Computed values

With DFT-PBEsol, we obtain for the band of the scissor of NH2 bonded to Si (one mode per cell) at the reacting site after the step N-H* + HfCl4 → N-HfCl3* + HCl on β-Si3N4(0001) functionalized with NH2 at 6.0/nm² and NH at 6.0/nm² (1.5 nm² per periodic cell) (remark: not checked against measurements; the product may have lower forms) an infrared intensity (per cell, field normal to the surface) of 25 km/mol. Calculations on the band of the Si-O stretch of O bonded to Hf and Si (mixed with the Hf-O stretch of O bonded to Hf and Si; one mode per cell) at the reacting site after the step O-H* + HfCl4 → O-HfCl3* + HCl on α-cristobalite SiO2(101) with 2.4 trimethylsilyl-capped oxygen atoms and 2.4 OH groups per nm² (1.6 nm² per periodic cell) with DFT-PBEsol (remark: not checked against measurements; one of several forms of this termination; the product may have lower forms) yield an infrared intensity (per cell, field normal to the surface) of 240 km/mol. With r2SCAN+rVV10, we obtain for the band of the antisymmetric deformation of CH3 bonded to Si (mixed with the umbrella of CH3 bonded to N; the higher in wavenumber of 2 such; 3 modes per cell) at the reacting site after the step SiMe3* → SiMe2* + Me* (earlier: SiMe3(NMe2) dissociates at its bond to NMe2) on bare ruthenium (0001) substrate (1.0 nm² per periodic cell) (remark: not checked against measurements; the product may have lower forms) an infrared intensity (per cell, field normal to the surface) of 0.4 km/mol. Calculations on the band of the antisymmetric deformation of CH3 bonded to Si (2 modes per cell) at the reacting site before the step F* + SiMe3* → SiMe3F (earlier: SiMe3F dissociates at its bond to F) on bare molybdenum (110) substrate (1.1 nm² per periodic cell) with rev-vdW-DF2 (remark: not checked against measurements) yield an infrared intensity (per cell, field normal to the surface) of 0.6 km/mol. Calculations on the band of the Si-As stretch of AsH2 bonded to Si (mixed with the motion of the slab's own bonds; one mode per cell) at the reacting site after the step AsH3(g) → AsH2* + H* (at the two atoms of one dimer (bare Si and bare Sn)) on Si(001)-2×1 surface without adsorbates (2.4 nm² per periodic cell) with DFT-PBEsol (remark: not checked against measurements; the product may have lower forms; less sure, as it couples to atoms that were held) yield an infrared intensity (per cell, field normal to the surface) of 1.0 km/mol. With r2SCAN+rVV10, we obtain for the band of the symmetric Zn-C stretch of CH3 bonded to two Zn (one mode per cell) at the reacting site after the step AlMe2* → AlMe* + Me* (earlier: AlMe3 monomer dissociates at its bond to Me) on bare amorphous InGaZnO4 (1.2 nm² per periodic cell) (remark: not checked against measurements; one small patch, and a learned potential made the glass; the product may have lower forms) an infrared intensity (per cell, field normal to the surface) of 5.5 km/mol.